Calculated properties

According to DFT-r2SCAN, Ce3N8Nd4Pm (R-3m, no. 166) has a net moment without the 4f moments of Nd and Pm of 0.00 μB per formula unit.